Simulation summary

Y2Pt3Cu in R-3m / DFT-PBEsol / formation energy from the elements -0.97 eV atom⁻¹
N1 Ti1 in No. 187 / DFT-HSE06 / DOS within ~0.2 eV of E_F 0.103 states/eV per atom / spin polarization around the Fermi energy -17.62 % / highest spin magnetic moment among all atomic sites 0.778 μB
Be1 Mg1 N3 P1 in No. 8 / DFT (LDA) / hole effective mass (harmonic mean over directions) 1.230 m_0 / enthalpy of mixing ΔH_mix from the Cmc21 end members Mg2PN3 and Be2PN3 115.8 meV/atom
Mg2ScPb in P4/mmm / rVV10 / DOS within ~0.2 eV of E_F 0.424 states/eV per atom / average v_F 6.017 10⁵ m/s
As1 Ga3 In1 P3 in No. 160 / r2SCAN+SOC / calculated VBM–CBM gap 1.18 eV
Ge1 Mn2 Rh1 in No. 123 / DFT-HSE06 / formation energy from the elements -0.37 eV atom⁻¹
Al1 Ga1 Se4 Y6 in No. 12 / PET-MAD-S 1.6 (machine-learned potential) / arithmetic mean of the Voigt and Reuss shear moduli 44.36 GPa / aggregate Young's modulus Y (VRH) 110.5 GPa / max. Γ phonon freq. (computed cell) 295.3 cm-1 / enthalpy of mixing ΔH_mix from the Immm end members Y3GaSe2 and Y3AlSe2 2.151 meV/atom / ν_VRH 0.246 / longitudinal acoustic velocity (polycrystalline average) 5.050 km s⁻¹
As1 Br1 Ca1 Sr1 in No. 160 / DFT-PBEsol / lowest Γ-point phonon frequency excluding acoustic modes (imaginary reported as negative) 67.54 cm-1 / ⟨ε_∞⟩ 6.178 / average lattice thermal conductivity at room temperature 1.313 W/(m·K) / 300 K lattice thermal conductivity (LTC) transverse to the c axis 1.490 W/(m·K) / lattice thermal conductivity parallel to c (300 K) 0.958 W/(m·K) / κ_l,avg (300 K, no isotope scattering) 1.321 W/(m·K)
Rh2 Sc1 Zr1 in No. 225 / DFT-r2SCAN / formation energy from the elements -0.95 eV atom⁻¹
Al3 B1 P1 Sb3 in No. 160 / PET-MAD-S 1.6 (machine-learned potential) / incompressibility 59 GPa
Au1 In1 Zr1 in No. 216, -2.25% (111) biaxial strain, out-of-plane dimension fixed / PET-OMat-S (machine-learned potential) / strain energy per atom 18.50 meV/atom / half-trace of the in-plane stress tensor (compression negative) -6.140 GPa
HfGa5 in Cmmm / PET-MAD-S 1.6 (machine-learned potential) (remark: without LO-TO splitting) / highest phonon wavenumber at q = 0 (without LO–TO splitting) 202 cm-1